tetragonal NaSH (sodium bisulfide) (#129) by TPSS (remark: doubtful: it includes the strain energy of another functional's geometry) → structural energy difference relative to the Pbcm form 8.26 meV atom⁻¹
massicot (lead monoxide), Pca2_1 starting structure by optB88-vdW → structural energy difference relative to the Pbcm form 0.030 meV atom⁻¹
hexagonal tungstic oxide (#191) by DFT-PBEsol (remark: doubtful) → structural energy difference relative to the Pbcm form 33.68 meV atom⁻¹